{"compound": "ordered AlAs0.25Sb0.75", "space_group": "#160", "system": "(11-20) surface plane, 8.5 Å thick layer", "method": "DFT (PBEsol)", "specific surface energy [J/m^2]": 0.61}
{"compound": "ordered In0.5Al0.5P", "space_group": "#156", "system": "(11-20) surface plane, 18.0 Å thick layer", "method": "PW91", "remark": "doubtful: it includes the strain energy of another functional's geometry", "specific surface energy [J/m^2]": 0.60}
{"compound": "gallium-I", "system": "(001) surface plane, 11.2 Å thick layer", "method": "DFT (PBEsol)", "specific surface energy [J/m^2]": 0.73, "lab value": "Ga (Cmce): mean surface energy = 0.77 J/m² (293 K)"}
{"compound": "FeCoNi", "space_group": "#156", "system": "(11-20) surface plane, 8.0 Å thick layer", "method": "EAM (force field)", "specific surface energy [J/m^2]": 1.74}
{"compound": "zinc-blende ZnS", "space_group": "#216", "system": "(110) surface plane, 11.4 Å thick layer", "method": "PET-OMat-S (machine-learned potential)", "specific surface energy [J/m^2]": 0.42}
{"compound": "mohite (dicopper tin trisulfide)", "system": "(010) surface plane, 17.1 Å thick layer", "method": "PBE+D3(BJ)", "remark": "doubtful: it includes the strain energy of another functional's geometry", "specific surface energy [J/m^2]": 0.72}
{"compound": "Hf2MnCo", "space_group": "#123", "system": "(110) surface plane, 4.4 Å thick layer", "method": "DFT (PBEsol)", "remark": "doubtful", "specific surface energy [J/m^2]": 2.27}
{"compound": "YTaO4", "space_group": "P21", "system": "(001) surface, 16.1 Å film", "method": "DFT (PBE)", "specific surface energy [J/m^2]": 1.67}
{"compound": "TiNiCu", "space_group": "I4mm", "system": "(110) surface, 8.7 Å film", "method": "EAM (force field)", "specific surface energy [J/m^2]": 1.62}
{"compound": "CuPt-ordered Ga0.5Al0.5As", "space_group": "#160", "system": "(11-20) surface plane, 8.0 Å thick layer", "method": "PET-MAD-S 1.6 (machine-learned potential)", "specific surface energy [J/m^2]": 0.77}
{"compound": "Nb2CN", "space_group": "#166", "system": "(11-20) surface plane, 9.5 Å thick layer", "method": "DFT (r2SCAN)", "specific surface energy [J/m^2]": 2.78}
{"compound": "Ir3Rh", "space_group": "I4/mmm", "system": "(100) surface, 3.8 Å film", "method": "SevenNet-l3i5 (machine-learned potential)", "specific surface energy [J/m^2]": 1.43}
{"compound": "YAlN2", "space_group": "#160", "system": "(11-20) surface plane, 5.1 Å thick layer", "method": "DFT (LDA)", "remark": "doubtful: it includes the strain energy of another functional's geometry", "specific surface energy [J/m^2]": 1.35}
{"compound": "indium fluoride", "space_group": "#167", "system": "(11-20) surface plane, 13.5 Å thick layer", "method": "DFT (PBEsol)", "specific surface energy [J/m^2]": 0.71}
{"compound": "rutile vanadium dioxide", "space_group": "#136", "system": "(001) surface plane, 5.4 Å thick layer", "method": "revPBE", "remark": "doubtful: it includes the strain energy of another functional's geometry", "specific surface energy [J/m^2]": 0.76}
{"compound": "ordered KCl0.8Br0.2", "space_group": "#166", "system": "(11-20) surface plane, 4.6 Å thick layer", "method": "PET-OMat-S+D3(BJ) (machine-learned potential)", "specific surface energy [J/m^2]": 0.32}
{"compound": "PdNiGe2", "space_group": "Pmc21", "system": "(010) surface, 6.0 Å film", "method": "SevenNet-l3i5 (machine-learned potential)", "specific surface energy [J/m^2]": 1.34}
{"compound": "calcium digermanide", "space_group": "#164", "system": "(11-20) surface plane, 18.3 Å thick layer", "method": "rev-vdW-DF2", "remark": "doubtful: it includes the strain energy of another functional's geometry", "specific surface energy [J/m^2]": 0.83}
{"compound": "Ge2SiC", "space_group": "#156", "system": "(11-20) surface plane, 3.6 Å thick layer", "method": "RPBE", "remark": "doubtful: it includes the strain energy of another functional's geometry", "specific surface energy [J/m^2]": 0.42}
{"compound": "CdIn", "space_group": "#65", "system": "(010) surface plane, 4.7 Å thick layer", "method": "revPBE", "remark": "doubtful: it includes the strain energy of another functional's geometry", "specific surface energy [J/m^2]": 0.32}
{"compound": "Pb3CdTe4", "space_group": "R-3m", "system": "(11-20) surface, 6.7 Å film", "method": "MACE-MPA-0 (machine-learned potential)", "specific surface energy [J/m^2]": 0.29}
{"compound": "beta-germanium nitride", "space_group": "#176", "system": "(0001) surface plane, 7.8 Å thick layer", "method": "DFT (PBE)", "specific surface energy [J/m^2]": 1.93}
{"compound": "SrAlGeH", "space_group": "#156", "system": "(11-20) surface plane, 6.4 Å thick layer", "method": "DFT (PBEsol)", "specific surface energy [J/m^2]": 1.03}
{"compound": "ordered W0.4Mo0.6", "space_group": "#12", "system": "(100) surface plane, 12.9 Å thick layer", "method": "DFT (r2SCAN)", "remark": "doubtful: it includes the strain energy of another functional's geometry", "specific surface energy [J/m^2]": 3.21}
{"compound": "CoPtNi", "space_group": "Imm2", "system": "(010) surface, 5.4 Å film", "method": "DFT (PBEsol)", "specific surface energy [J/m^2]": 2.64}
{"compound": "SnGe2SeTe2", "space_group": "#8", "system": "(010) surface plane, 10.4 Å thick layer", "method": "MACE-MPA-0 (machine-learned potential)", "specific surface energy [J/m^2]": 0.25}
{"compound": "AuCu3-type ScIn3", "space_group": "Pm-3m", "system": "(111) surface, 10.3 Å film", "method": "DFT (PBEsol)", "specific surface energy [J/m^2]": 0.73}
{"compound": "zinc-blende copper(I) chloride", "space_group": "#216", "system": "(110) surface plane, 7.7 Å thick layer", "method": "DFT (LDA)", "remark": "doubtful: it includes the strain energy of another functional's geometry", "specific surface energy [J/m^2]": 0.22}
{"compound": "NaYbS2", "space_group": "#166", "system": "(11-20) surface plane, 7.8 Å thick layer", "method": "DFT (PBE)", "specific surface energy [J/m^2]": 0.79}
{"compound": "Ga2InP2As", "space_group": "#44", "system": "(010) surface plane, 12.0 Å thick layer", "method": "DFT (PBE)", "remark": "doubtful: it includes the strain energy of another functional's geometry", "specific surface energy [J/m^2]": 0.70}
{"compound": "zinc-blende GaAs", "space_group": "F-43m", "system": "(110) surface, 18.1 Å film", "method": "DFT (r2SCAN)", "remark": "doubtful: it includes the strain energy of another functional's geometry", "specific surface energy [J/m^2]": 0.72, "lab value": "surface energy = 0.73 J/m² (single crystal, (110) face, indentation bend fracture)"}
{"compound": "Heusler TiCo2Mn", "space_group": "#225", "system": "(110) surface plane, 4.1 Å thick layer", "method": "DFT (r2SCAN)", "remark": "doubtful: it includes the strain energy of another functional's geometry", "specific surface energy [J/m^2]": 2.53}